Calculated properties

formula	case	theory	remark	result
O interstitial in low-density amorphous InGaZnO4 (5.24 g/cm³)	at a site where it rests at charge 0 as a peroxide ion, with O bonded to Ga at 1.99 Å, In at 2.21 Å, and O bonded to Zn at 2.07 Å, In at 2.25 Å, Zn at 2.29 Å, Fermi level at the conduction band minimum, against ½O2	HSE06 (relaxed in HSE06)	a learned potential made the glass; not checked against measurements, and a related check on crystals missed; one site in one model; includes a lasting rearrangement of the glass	E_form, charge state -2 -1.53 eV
N adatom on Rh(111) precovered with 4.0 NH per nm²	1.01 nm² cell	r²SCAN+rVV10//rev-vdW-DF2	the same calculation in rev-vdW-DF2 missed its lab check on clean surfaces; the slab's lower magnetic state isn't used	formation energy w.r.t. NH3(g) + H2(g) 0.50 eV; adsorption energy penalty vs. the clean surface (positive = weaker binding) 0.16 eV
Ru(Me-amd)(CO)2 adsorbed on Ru(10-15)	Me-amd: N,N'-dimethylacetamidinate	rev-vdW-DF2	this method missed its lab check	formation energy relative to Ru(s), CH4(g), NH3(g), H2O(g) and H2(g) 4.01 eV
AlHCl/Mo(110) adsorption system	-	rev-vdW-DF2	this method missed its lab check; some starts fell apart, so it may be short-lived	E_form (ref. Al(s), HCl(g)) -2.82 eV
Al(C2H5)3F(ads) on IrAl(110) with Al/Ir termination	-	RPBE//rev-vdW-DF2	the same calculation in rev-vdW-DF2 missed its lab check; a bond is so stretched that an adsorbate may be little more than its pieces	E_f (vs. Al(s), CH4(g), HF(g), H2(g)) 3.77 eV
cyclo[CH2CH2CH2CH2CH2CH]* on Ir(211)	-	r²SCAN+rVV10//rev-vdW-DF2	the same calculation in rev-vdW-DF2 missed its lab check	formation energy w.r.t. CH4(g) + H2(g) 3.40 eV
interstitial H near the interface of amorphous ZrO2 on amorphous Al2O3	2.7 Å into the amorphous Al2O3 from interface 1, bonded to 1 O at charge +1, bonded to 1 Al at charge -1, Fermi level at the VBM of amorphous ZrO2, against H2 molecules	HISS	one site in one model; not checked against measurements	E_form(q = +1) -4.01 eV; E_form(q = 0) 2.54 eV; E_form(q = -1) 5.47 eV
CHCHC/IrSi(011), Si-terminated, axes b < a < c	-	RPBE//rev-vdW-DF2	the same calculation in rev-vdW-DF2 missed its lab check	formation energy w.r.t. CH4(g) + H2(g) 4.65 eV